Calculated properties

LDA predicts that TiMnAs (P-62m) (spins 120° order) has a net magnetic moment of 0.0 μB per atom. LDA predicts that CdMoF6 (R-3) (fixed ZnMoF6 cell) has a net magnetic moment of 0.2 μB per atom.